First-principles data

## tetragonal Au2 Rh1 Zr1 in P4/mmm
PET-OMat-S (machine-learned potential) results
formation energy per atom: -0.46 eV atom⁻¹

## rhombohedral S5 Se2 Sn7 in R-3m
r2SCAN+SOC results
formation energy per atom: -0.40 eV atom⁻¹